Simulation summary

We ran GGA-PBEsol on Rb2Pb2AsBi (space group #156) and found that its average volume per atom is 38.0 Å³/atom. When Zr2CN (space group #47) (m/n superlattice, m = 3, n = 3) is calculated with r²SCAN, the N(E) within ~0.4 eV of EF is 0.261 states/eV per atom, the GH is 179.6 GPa, the E_Hill is 433.0 GPa, the Poisson's ratio (Voigt–Reuss–Hill average) is 0.205, the longitudinal wave velocity of the polycrystalline aggregate is 8.398 km/s and the S-wave velocity of the polycrystalline material is 5.114 km/s. We ran PBEsol+DMFT on TaVIr2 (space group #123) (m/n superlattice, m = 1, n = 1) and found that its calculated band gap is 0.00 eV. We ran r²SCAN on NaLiPbGeBr6 (space group #146) (remark: doubtful) and found that its CBM effective mass is 0.80 m0. We ran r²SCAN on FrKAu2Te2 (space group #164) and found that its calculated band gap is 0.00 eV. We ran SevenNet-l3i5 (machine-learned potential) on Fe2CuCo2NiCdGa (space group Pmm2) (1 + 1 superlattice) and found that its compression modulus is 153 GPa. We ran r²SCAN on In2AsP (space group #123) (m/n superlattice, m = 3, n = 3) and found that its calculated band gap is 0.00 eV. When Zr2PtCo3Si2Ge2 (space group #25) (m/n superlattice, m = 1, n = 1) is calculated with GGA-PBEsol, the average volume per atom is 14.3 Å³/atom. When HfCuGa (space group #194) is calculated with HSE06, the calculated band gap is 0.00 eV. We ran GGA-PBEsol on NbAsP (space group #10) (m/n superlattice, m = 1, n = 1) and found that its calculated band gap is 0.00 eV. We ran r²SCAN on YbPt2As2 (space group Fmmm) and found that its average volume per atom is 19.2 Å³/atom. We ran SevenNet-0 (machine-learned potential) on A15 Cr3Pt (space group Pm-3n) and found that its formation energy from the elements is -0.11 eV atom⁻¹.